Compound	System	Functional	Remark	Isotropic hyperfine coupling constant of ¹⁷⁷Hf [MHz]	¹⁷⁷Hf dipolar HFC A_dip (A∥ = A_iso + 2A_dip) [MHz]
monoclinic hafnia	interstitial H neighboring Sc replacing Hf, charge +1, spin 1/2, about C1 symmetry, nucleus: Hf with 7 O at 2.05 to 2.21 Å, 2.19 Å from the atom with the most spin	HSE06	the isotropic part lacks core polarization	-16.1	-0.78